First-principles data

r²SCAN run on 2H-NbLiSe₂ finished: shear modulus = 50 GPa, Young's modulus = 122 GPa
r²SCAN run on Al₉Co₃La₂ (Cmcm, orthorhombic) finished: shear modulus = 71 GPa, Young's modulus = 174 GPa
r²SCAN run on BaPbAl4O8 (Ama2) finished: shear modulus = 41 GPa, Young's modulus = 104 GPa
r²SCAN run on Pa₇LaO₁₉ (R3m, rhombohedral) finished: shear modulus = 69 GPa, Young's modulus = 184 GPa
r²SCAN+rVV10 run on BiPtSr (P6̄m2, hexagonal) finished: shear modulus = 22 GPa, Young's modulus = 59 GPa
r²SCAN+rVV10 run on Bi₄O₂F₁₀ (P1̄, triclinic) finished: shear modulus = 34 GPa, Young's modulus = 83 GPa
r²SCAN run on Cu₃Li₃As₂S₈ (P4̄, tetragonal) finished: shear modulus = 24 GPa, Young's modulus = 64 GPa
r²SCAN run on Co₃VTi₂BaSb₄ (R3m, rhombohedral) finished: shear modulus = 52 GPa, Young's modulus = 131 GPa
r²SCAN+D4 run on TaY₂C₂ (P3̄m1, trigonal) finished: shear modulus = 46 GPa, Young's modulus = 122 GPa
r²SCAN run on tantalum orthoborate (TaBO₄) (I4₁/a, tetragonal) finished: shear modulus = 159 GPa, Young's modulus = 410 GPa
GGA-PBEsol run on orthorhombic chromium monoboride finished: shear modulus = 236 GPa, Young's modulus = 568 GPa
r²SCAN+rVV10 run on InGe2P (Pmn21) finished: shear modulus = 43 GPa, Young's modulus = 107 GPa